First-principles data

At the ωB97M-V//ωB97X-D3(BJ) level, the gas-phase dissociative ionization e⁻ + AlMe(NHtBu) → AlMe⁺ + NHtBu + 2 e⁻ (remark: not checked against measurements) shows a thermochemical reaction threshold ΔE(0 K) of 10.29 eV.
At the r2SCAN-D4//ωB97X-D3(BJ) level, the gas-phase electron-impact reaction e + Li(OAc) → Li + OAc⁺ + 2e with rearrangement of the cation (remark: not checked against measurements) shows a thermochemical reaction threshold ΔE(0 K) of 12.79 eV.
At the PBE0-D3(BJ)//ωB97X-D3(BJ) level, the gas-phase dissociative ionization e⁻ + CH2=CMeCOOMe → CH3OCO + CH3CCH2⁺ + 2 e⁻ (parent molecule: methyl methacrylate) shows a thermochemical reaction threshold ΔE(0 K) of 11.75 eV.
According to r2SCAN-D4//ωB97X-D3(BJ), the gas-phase dissociative ionization e⁻ + MoCp(CO)3 → Mo(CO)3⁺ + Cp + 2 e⁻ (remark: not checked against measurements) has a thermochemical reaction threshold ΔE(0 K) of 11.90 eV.
According to ωB97M-V//ωB97X-D3(BJ), the gas-phase dissociative ionization e⁻ + SiH2(OH)2 → SiH2(OH) + OH⁺ + 2 e⁻ (remark: not checked against measurements) has a thermochemical reaction threshold ΔE(0 K) of 18.60 eV.
According to B2GP-PLYP-D3(BJ)//ωB97X-D3(BJ), the gas-phase dissociative electron attachment e⁻ + SiEt(OMe)2 → SiEt(OMe) + OCH3⁻ (remark: not checked against measurements) has a thermochemical reaction threshold ΔE(0 K) of 1.90 eV.
At the B2GP-PLYP-D3(BJ)//ωB97X-D3(BJ) level, the gas-phase dissociative ionization e⁻ + c-C3F6O → C3F5O⁺ (SMILES FC(F)(F)[C]1OC1(F)F) (rearranged) + F + 2 e⁻ (parent molecule: hexafluoropropylene oxide) (remark: this method's mean absolute error is over its lab check's limit) shows a thermochemical reaction threshold ΔE(0 K) of 13.29 eV.
At the r2SCAN-D4//ωB97X-D3(BJ) level, the gas-phase dissociative ionization e⁻ + Zn(NEtMe) → Zn + NEtMe⁺ (rearranged) + 2 e⁻ (remark: not checked against measurements) shows a thermochemical reaction threshold ΔE(0 K) of 5.83 eV.
According to B2GP-PLYP-D3(BJ)//ωB97X-D3(BJ), the gas-phase dissociative ionization e⁻ + [Cu(iPr-amd)]2 → Cu(iPr-amd)⁺ + Cu(iPr-amd) + 2 e⁻ (iPr-amd: N,N'-diisopropylacetamidinato) (remark: not checked against measurements) has a thermochemical reaction threshold ΔE(0 K) of 11.32 eV.
According to ωB97M-V//ωB97X-D3(BJ), the gas-phase dissociative ionization e⁻ + pyrrolidine → C4H8N (SMILES [CH]1CCCN1) + H⁺ + 2 e⁻ has a thermochemical reaction threshold ΔE(0 K) of 17.23 eV.
According to CCSD(T)//ωB97X-D3(BJ), the gas-phase ion-pair formation e⁻ + Ru(PMe3) → Ru⁻ + PMe3⁺ + e⁻ (remark: not checked against measurements; an atom's spin-orbit lowering may be too small) has a thermochemical reaction threshold ΔE(0 K) of 8.43 eV.
According to B2GP-PLYP-D3(BJ)//ωB97X-D3(BJ), the gas-phase dissociative ionization e⁻ + GeHMe2Cl → GeHMe2 + Cl⁺ + 2 e⁻ (remark: not checked against measurements) has a thermochemical reaction threshold ΔE(0 K) of 17.25 eV.
According to r2SCAN-D4//ωB97X-D3(BJ), the gas-phase ion-pair process e⁻ + W(NH2)3 → W(NH2)2⁺ + NH2⁻ + e⁻ (remark: not checked against measurements) has a thermochemical reaction threshold ΔE(0 K) of 9.88 eV.
At the r2SCAN-D4//ωB97X-D3(BJ) level, electron-impact cracking of AlCl2(NSi2H6) gas to AlCl2⁺ + NSi2H6 + 2e⁻ (remark: not checked against measurements) shows a thermochemical reaction threshold ΔE(0 K) of 12.43 eV.
According to r2SCAN-D4//ωB97X-D3(BJ), electron-impact cracking of Co(SiCl3)(CO) gas to Co(CO)⁺ + SiCl3 + 2e⁻ (remark: not checked against measurements) has a thermochemical reaction threshold ΔE(0 K) of 10.02 eV.
According to ωB97M-V//ωB97X-D3(BJ), dissociative ionization of gaseous SeI by electron impact to form Se⁺ + I + 2 e⁻ (remark: not checked against measurements) has a thermochemical reaction threshold ΔE(0 K) of 11.58 eV.
According to CCSD(T)//ωB97X-D3(BJ), ion-pair production in the gas phase (e + GeCl3(OH) → GeCl2(OH)⁺ + Cl⁻ + e) (remark: not checked against measurements) has a thermochemical reaction threshold ΔE(0 K) of 8.60 eV.
At the ωB97M-V//ωB97X-D3(BJ) level, the gas-phase dissociative electron attachment e⁻ + CpH → Cp⁻ + H (parent molecule: cyclopentadiene) (remark: not checked against measurements) shows a thermochemical reaction threshold ΔE(0 K) of 1.65 eV.
At the r2SCAN-D4//ωB97X-D3(BJ) level, I⁻ production by DEA to gas-phase RuI2(CO)3 with RuI(CO)3 as the neutral fragment (remark: not checked against measurements) shows a thermochemical reaction threshold ΔE(0 K) of -0.95 eV.
At the ωB97M-V//ωB97X-D3(BJ) level, the gas-phase ion-pair formation e⁻ + HfCpBr → HfCp⁺ + Br⁻ + e⁻ (remark: not checked against measurements; a ground state's spin is unsure; spin-contaminated) shows a thermochemical reaction threshold ΔE(0 K) of 7.49 eV.
According to CCSD(T)//ωB97X-D3(BJ), the ionizing collision of an electron with a free FeCl2(CO) molecule producing FeCl(CO) + Cl⁺ + 2e (remark: not checked against measurements) has a thermochemical reaction threshold ΔE(0 K) of 16.54 eV.
At the PBE0-D3(BJ)//ωB97X-D3(BJ) level, the gas-phase dissociative electron attachment e⁻ + SiH2(OMe)2 → SiH(OMe)2 + H⁻ (remark: not checked against measurements) shows a thermochemical reaction threshold ΔE(0 K) of 3.23 eV.
According to B2GP-PLYP-D3(BJ)//ωB97X-D3(BJ), the gas-phase dissociative electron attachment e⁻ + C6F14 → CF3CFCF2CF2CF2CF3 + F⁻ (parent molecule: perfluorohexane) (remark: not checked against measurements) has a thermochemical reaction threshold ΔE(0 K) of 1.43 eV.
At the CCSD(T)//ωB97X-D3(BJ) level, the gas-phase dissociative electron attachment e⁻ + Ga(acac) → Ga + acac⁻ (acac: acetylacetonato) (remark: not checked against measurements) shows a thermochemical reaction threshold ΔE(0 K) of 1.58 eV.